Crystal & Space group & Theory & Remark & Energy of formation [eV/atom] & experimental value \\
\hline
NbMoCo₂Si₂ & Pmn2₁ & LDA & - & -0.71 & - \\
Ta₃NbW₄ & Pmmm & LDA & - & -0.09 & - \\
Bi3SbSe2Te4 & Cm & PET-OMAD-S+D3(BJ) (machine-learned potential) & - & -0.25 & - \\
InAl3O6 & R3 & PBEsol+D3(BJ) & doubtful: it includes the strain energy of another functional's geometry & -2.77 & - \\
Ga5P3As2 & R3m & PBEsol & - & -0.36 & - \\
Nb₃Mo₄ & C2/m & PET-MAD-S 1.6 (machine-learned potential) & - & -0.08 & - \\
HfTiVMoO₈ & P2 & PBE & - & -2.64 & - \\
RbKGeF₆ & P3m1 & PET-MAD-S 1.6 (machine-learned potential) & - & -3.02 & - \\
β-SiC & - & PBE+D3 & doubtful: it includes the strain energy of another functional's geometry & -0.29 & formation enthalpy = -65.3 kJ/mol (β, cubic, 298 K) \\
Fe₃Ru & Imm2 & PBEsol & - & 0.05 & - \\
Pt₅SSe₇Te₂ & Cm & r²SCAN+rVV10 & doubtful: it includes the strain energy of another functional's geometry & -0.43 & - \\
In₃NPAs & P3m1 & LDA & doubtful: it includes the strain energy of another functional's geometry & -0.01 & - \\
Fe₅Co₂PtNi₂ & P4mm & SevenNet-0 (machine-learned potential) & - & -0.06 & - \\
FeNiB₂ & Pmn2₁ & BLYP & doubtful: it includes the strain energy of another functional's geometry & -0.12 & - \\
LaIn₃ & Pm3̄m & PBE & - & -0.49 & formation enthalpy = -49.94 kcal/mol (AuCu3 type, 298 K, DTA) \\
MoNi & P4/mmm & PBEsol & - & -0.01 & - \\